Calculated properties

1. Ge2V2Te5 (space group No. 164), P-3m1 ordered phase, 43% dissimilar pairs: r2SCAN+rVV10 (remark: doubtful) density of states within about 0.4 eV of the Fermi level 0.589 states/eV per atom, spin polarisation near the Fermi level 79.98 %
2. SnSe, sheet: LDA lowest optical phonon at the zone centre (negative if imaginary) 38.32 cm⁻¹
3. BaHgTe2 (space group No. 166): GW (G0W0 from PBEsol) calculated band gap 0.67 eV
4. cubic perovskite CsHgF3, (001)-plane biaxial strain: +2.4%, cell clamped out of plane: PBEsol energy relative to the unstrained cell 7.090 meV/atom, mean in-plane stress, positive in tension 2.781 GPa
5. Sr2NbRuO6 (space group No. 87): r2SCAN magnetic moment 0.10 μB per atom
6. Ni3Au3Al2 (space group No. 160), pressure: 20 GPa: PBEsol density of states within about 0.2 eV of the Fermi level 0.490 states/eV per atom
7. ordered Cd0.5Zn0.5O (space group No. 156): PBEsol volume 13.9 Å³ per atom
8. LaIn2N3 (space group No. 164): PET-OMAD-S (machine-learned potential) bulk modulus 149 GPa
9. Rb2BaMgP2O8 (space group No. 164): PBEsol formation energy -2.62 eV per atom
10. Li2NiTiS4 (space group No. 10): PET-OMat-S (machine-learned potential) bulk modulus 53 GPa
11. B2 AlRh (space group No. 221): MACE-MPA-0 (machine-learned potential) bulk modulus 204 GPa
12. Pb2HfTiO6 (space group P4mm), +1% biaxial strain in the (001) plane: PBE hole mass (harmonic mean over directions) 0.581 m_e, energy relative to the unstrained cell 1.592 meV/atom, mean in-plane stress, positive in tension 1.950 GPa